Calculated properties

Calculations on La$_{2}$FeAlO$_{6}$ (space group R-3, rhombohedral) (-3% uniaxial strain along [0001]) with SevenNet-0 (machine-learned potential) yield an elastic strain energy of 7.945 meV per atom and a stress along the uniaxial loading direction (positive for tension) of -7.214 GPa. With SevenNet-l3i5 (machine-learned potential), we obtain for KCuMoN$_{2}$ (space group P-4m2, tetragonal) (-0.5% uniaxial strain along [100]) an elastic strain energy of 0.055 meV per atom and a stress along the uniaxial loading direction (positive for tension) of -0.241 GPa. Calculations on LiAgCl$_{2}$ (space group R-3m, rhombohedral) (-0.8% uniaxial strain along [1-100]) with optB88-vdW yield an elastic strain energy of 0.107 meV per atom and a stress along the uniaxial loading direction (positive for tension) of -0.231 GPa. Calculations on Cd$_{3}$Hg$_{2}$S$_{2}$Te$_{3}$ (space group Cm, monoclinic) (-1.5% biaxial strain in the (001) plane) with LDA yield an elastic strain energy of 2.097 meV per atom and an avg. in-plane stress (+ = tension) of -0.769 GPa. With PET-MAD-S 1.6 (machine-learned potential), we obtain for Pb$_{3}$S$_{2}$Se (space group P-3m1, trigonal) (+1.6% biaxial strain in the (0001) plane) an elastic strain energy of 2.862 meV per atom and an avg. in-plane stress (+ = tension) of 1.045 GPa. With PBEsol+D3(BJ), we obtain for LiNO3 (space group R-3c) (+1% uniaxial strain along [11-20], other dimensions held) an elastic strain energy of 0.344 meV per atom and a stress along the uniaxial loading direction (positive for tension) of 1.191 GPa. Calculations on CsAuAgCl$_{3}$ (space group Ama2, orthorhombic) (+3.6% biaxial strain in the (001) plane, other dimensions held) with MACE-MPA-0 (machine-learned potential) yield an elastic strain energy of 4.636 meV per atom and an avg. in-plane stress (+ = tension) of 0.523 GPa. Calculations on BaSrTi$_{2}$O$_{6}$ (space group Cm, monoclinic) (+2% biaxial strain in the (001) plane, other dimensions held) with PBEsol yield an elastic strain energy of 8.003 meV per atom and an avg. in-plane stress (+ = tension) of 4.818 GPa. Calculations on ScTaO$_{4}$ (space group Pc, monoclinic) (-2% biaxial strain in the (010) plane) with PBEsol yield an elastic strain energy of 7.219 meV per atom and an avg. in-plane stress (+ = tension) of -5.365 GPa. Calculations on Bi6TeSe5 (space group P3m1) (+2% biaxial strain in the (0001) plane) with PET-OMat-S+D3(BJ) (machine-learned potential) yield an elastic strain energy of 3.110 meV per atom and an avg. in-plane stress (+ = tension) of 0.861 GPa. With LDA, we obtain for MnP-type NiSi (-3% biaxial strain in the (001) plane, other dimensions held) (remark: doubtful) an elastic strain energy of 34.40 meV per atom. Calculations on PtPd2NiSi4 (space group Pm) (-2% biaxial strain in the (010) plane) with SevenNet-0 (machine-learned potential) yield an elastic strain energy of 2.448 meV per atom and an avg. in-plane stress (+ = tension) of -1.335 GPa. With AM05, we obtain for Ga2AsBi (space group P-4m2) (-2.25% biaxial strain in the (110) plane, other dimensions held) an elastic strain energy of 10.18 meV per atom and an avg. in-plane stress (+ = tension) of -2.810 GPa. With MACE-MPA-0 (machine-learned potential), we obtain for LaCrTeO$_{6}$ (space group P-31c, trigonal) (+2.25% uniaxial strain along [11-20], other dimensions held) an elastic strain energy of 5.161 meV per atom and a stress along the uniaxial loading direction (positive for tension) of 5.281 GPa. Calculations on YSc$_{2}$InN$_{4}$ (space group I4/mmm, tetragonal) (+6.75% shear strain between [110] and [001]) with AM05 yield an elastic strain energy of 22.50 meV per atom and a tangential stress of 8.520 GPa. With PBE+D3, we obtain for Se (space group P3$_{1}$21, trigonal) (-1.5% biaxial strain in the (0001) plane) an elastic strain energy of 1.654 meV per atom and an avg. in-plane stress (+ = tension) of -0.420 GPa.